When an O monovacancy with additional H and F near the interface of amorphous InGaZnO4 capped with amorphous SiO2 (model 2) (5.7 Å into the amorphous SiO2 from interface 1) is calculated with HSE06 (remark: one site in one model; not checked against measurements), the binding energy (positive if bound) relative to a free H atom and a free F atom (charge 0 before and after) is 7.92 eV, the binding energy (positive if bound) relative to a free H atom and a free F atom (Fermi level at the VBM of amorphous InGaZnO4) is 4.64 eV, the binding energy (positive if bound) relative to a free H atom and a free F atom (Fermi level at mid-gap of amorphous InGaZnO4) is 7.26 eV and the binding energy (positive if bound) relative to a free H atom and a free F atom (Fermi level at the CBM of amorphous InGaZnO4) is 7.92 eV.